Crystal, Symmetry, System, Functional, Remark, Result
monoclinic ZrO2, #14, B atom occupying a Zr lattice site, DD-RSH-CAM, this method missed its lab check on levels, "zero-phonon transition energy for electron capture by the q = 0 defect 4.54 eV; Franck–Condon shift for electron capture at charge 0 1.50 eV; ⟨ħω⟩ (e⁻ capture, initial q = 0) 61 meV; lower bound on the electron–phonon coupling strength (Huang–Rhys S) for electron capture at defect charge 0 24.5; classical NMP barrier (e⁻ capture, initial charge state 0) 1.55 eV; PL peak position for radiative electron capture by the 0 charge state 3.05 eV"
"initially bare monoclinic HfO2(-111), after adsorbing 6.9 HF per nm²", -, "reaction HF(g) → HF(surface, split or whole), 1.31 nm² cell", rev-vdW-DF2//r2SCAN+rVV10, "not checked against measurements; a rebuilt layer, which a real surface needn't reach", mean energy change of the reaction on going from zero to this coverage -1.65 eV; mean energy of reaction for raising the coverage from 5.3 per nm² to this value -1.42 eV
amorphous InGaZnO4 (a-InGaZnO4), -, "Ga atom (bonded to 4 O; 3.54 Å from the defect) at interstitial H (charge -1; as a hydroxyl; nearest metals Ga at 2.4 Å, Zn at 2.6 Å, In at 2.8 Å, Ga at 3.1 Å and Zn at 3.3 Å)", DFT-r2SCAN, "such values missed their lab check; a learned potential made the glass; metals trap two of the electrons, and in HSE06 such forms are almost never as stable as charge +1; includes a lasting rearrangement of the glass", C_Q(⁷¹Ga) 25.1 MHz; quadrupolar asymmetry 0.78
clean W(110) surface, -, "bis(cyclopentadienyl)ruthenium adsorbed, A = 1.13 nm² per cell", r2SCAN+rVV10, crowded by its periodic images; the adsorbed molecule has a nearly broken bond, "adsorption energy of the intact molecule, negative when bound -3.50 eV"
"Ta-substituted 2H-MoS2 (P63/mmc, 4.17% of Mo replaced, N_Ta = 7.7×10²⁰ cm⁻³)", -, "bulk layered structure, periodically repeated neutral impurities, r2SCAN+rVV10 lattice of the pure host, spin-orbit coupling not included", TASK on r2SCAN+rVV10 geometries, the same calculation in HSE06 missed its lab check, conductivity effective mass along c for the undoped host with rigid bands at the same hole concentration 1.02 m_e; conductivity effective mass perpendicular to c for the undoped host with rigid bands at the same hole concentration 0.748 m_e
gas-phase ion-pair formation e⁻ + SnMe2(SiH3) → SnMe2⁺ + SiH3⁻ + e⁻, -, -, r2SCAN-D4//ωB97X-D3(BJ), not checked against measurements, thermochemical threshold at 0 K 7.94 eV
amorphous SiO2 with a surface OH concentration of 4.1 × 10¹⁴ cm⁻², -, "etch step (*O)SiF3 + HF(g) + NH3(g) → *OH + NH3(g) + SiF4(g) (HF breaking the last Si-O back bond, with NH3 as the proton's relay; once the site has reacted with 2 HF), initial Si site coordination: 3 F at 1.56/1.57/1.57 Å + 1 O at 1.60 Å, A_cell = 1.45 nm²", r2SCAN+rVV10, "this method missed its lab check on barriers; one patch of a glass that a learned potential made; one site of one small amorphous model; the surface is metastable, as it has a lower form", "energy barrier referenced to an intermediate 0.61 eV; energy of the transition state relative to the isolated reactants -1.09 eV; reverse activation barrier relative to an intermediate 0.53 eV; maximum energy climb along the path through desorption, from any state to a later one 1.49 eV"
cubic PdH, #225, -, rev-vdW-DF2, has imaginary modes, ω_max (no LO–TO splitting) 706 1/cm; E_ZPE 0.031 eV/atom; phonon entropy at 298 K per mole of formula units 76.9 J/(mol K)
the gas-phase dissociative ionization e⁻ + RuF3(NH2) → RuF3 + NH2⁺ + 2 e⁻, -, -, CCSD(T)//ωB97X-D3(BJ), not checked against measurements; a ground state's spin is unsure, thermochemical threshold at 0 K 13.62 eV
F interstitial at the Σ5 (210)[001] symmetric tilt grain boundary in CsCl-type RuAl, -, 1 solute atom per 1.19 nm², DFT-r2SCAN, not checked against measurements; the host has moments that may be an artifact, "Rice-Wang embrittlement energy per solute atom, signed negative for embrittlers and positive for cohesion enhancers, solute not redistributed after cleavage -3.41 eV; W_sep(segregated) − W_sep(clean), as-cleaved solute position -0.46 J m-2; EFS^seg (interstitial site in bulk RuAl, solute unmoved by the cleavage, negative = binding) -5.15 eV"
a free-standing (100) film of 6 cation layers cut from θ (C2/m) Al2O3, -, "indexed on a 11.8 × 2.9 × 5.6 Å cell, at -2% biaxial strain, bare", HSE06 on r2SCAN+rVV10 geometries, not checked against measurements, "E_surf (mean of both faces, relative to the equally strained crystal) 0.59 J m-2; energy relative to the bulk α (corundum, R-3c) phase without strain 162.9 meV per cation; energy of the equally strained crystal that it was cut from relative to the bulk α (corundum, R-3c) phase without strain 67.6 meV per cation; unsigned vacuum potential jump ΔV_vac between opposite faces 0.00 eV"
tetragonal Al2Cu, #140, Ga atom occupying a Cu lattice site, RPBE, not checked against measurements, "E_f − E_f,min for Ga sites, Cu-rich limit bounded by zero native defect formation energy 0.99 eV; E_f − E_f,min for Ga sites, Al-rich limit bounded by zero native defect formation energy 0.00 eV; formation energy relative to the most stable Ga site, at the midpoint of the chemical potential range 0.43 eV"
"monoclinic Hf0.5Zr0.5O2, space group P21/c, doped with magnesium (6.25% of cation sites) and containing 3.12% compensating oxygen vacancies", -, "εxx = εyy = +2% referred to the polar phase's (111) plane, this phase's own lowest-energy orientation, one SQS realization, Hf15Zr15Mg2O62", DFT (LDA), not checked against measurements, shortest lattice parameter of the pseudocubic cell 4.913 angstrom; intermediate pseudocubic lattice constant 5.072 angstrom; pseudocubic long-axis length 5.255 angstrom
"amorphous Si3N4 film surface with NH2 and NH site densities of 4.3 and 4.3 nm⁻², respectively", -, "reaction [C11H19O2]* + MoCl5 → Cl* + [C11H19O2]MoCl4 at a full inhibitor layer of 2,2,6,6-tetramethyl-3,5-heptanedione (enol) (bound by Hthd + NH2* → C11H19O2* + NH3; 1.7 per nm²), less one molecule per cell,, A = 1.16 nm² per cell", HSE06-D3(BJ)//r2SCAN+rVV10, not checked against measurements; its edge-sharing tetrahedra may be unusually reactive; its electronic state is in doubt; one patch of a glass that a learned potential made; the reference layer relaxed to a lower form; the slab has a lower form, "reaction energy before product desorption, relative to the separated reactants -0.24 eV"
"Si(100)-(2×1), with one H on each dimer atom", -, "gain peak (mostly the antisymmetric N-C stretch of CH3 bonded to N) in the infrared difference spectrum (after less before, reacting groups only, field normal to the surface, 20 cm-1 line width) of the step Si-H* + HfCp(NMe2)3 → Si-Hf(C5H5)(NMe2)2* + HNMe2, 1.2 nm² cell", r2SCAN+rVV10, the product may have lower forms, harmonic normal-mode frequency 1178 1/cm
"thermal (plasma-free) ALD of Ir on Ir(111), IrH(CO)4 + H2O chemistry", -, "doses: 10 Pa for 2 s then 100 Pa for 10 s, with 5 s purges", a mean-field microkinetic model on rev-vdW-DF2 (worse than guessing on published processes), "this model missed its lab check; the model has no sink for the precursor's carbon, so any that stays limits growth; rests on which adsorbates are assumed to crowd each other; by-products leave only because the model's crowding weakens their binding", minimum ALD-window substrate temperature (50–400 °C scanned) 50 °C